Computed values

Rb₂ZnCo₃F₁₂ (P1̄)
functional: r2SCAN+U
heat of formation: -2.50 eV per atom

Y₂Al₃ (Cmce)
functional: DFT-r2SCAN
heat of formation: -0.48 eV per atom

BaCaTiF₇ (P2₁/c)
functional: r2SCAN+U
heat of formation: -4.01 eV per atom

Mn₂RhIr₉ (P4/mmm)
functional: DFT-r2SCAN
heat of formation: -0.16 eV per atom

Pd₆In₂Te (P6̄2m)
functional: DFT-r2SCAN
heat of formation: -0.44 eV per atom

ZnPt₁₂O₁₆ (Fm3̄)
functional: DFT-r2SCAN
heat of formation: -0.64 eV per atom

Ti₃Rh (Immm)
functional: DFT-r2SCAN
heat of formation: -0.48 eV per atom

CaAgBiS₃ (P2₁/m)
functional: DFT-r2SCAN
heat of formation: -0.94 eV per atom

Hf₂ZrIr (Cmcm)
functional: DFT-r2SCAN
heat of formation: -0.54 eV per atom

TiVWMo₃ (P2₁/m)
functional: DFT-r2SCAN
heat of formation: -0.11 eV per atom

Na₃PaSe₄ (Cmmm)
functional: r2SCAN+rVV10
heat of formation: -1.50 eV per atom

NaLiPuO₃ (P2₁/m)
functional: DFT-r2SCAN
heat of formation: -2.61 eV per atom

BiZr₃F₁₅ (P1̄)
functional: DFT-r2SCAN
heat of formation: -3.73 eV per atom

Sc₂CoNi (P4/mmm)
functional: DFT-r2SCAN
heat of formation: -0.40 eV per atom

Sc₆AgIn₅ (Cmmm)
functional: DFT-r2SCAN
heat of formation: -0.50 eV per atom

Ba₃Tb₂IrO₉ (P3̄m1)
functional: DFT-r2SCAN
heat of formation: -2.80 eV per atom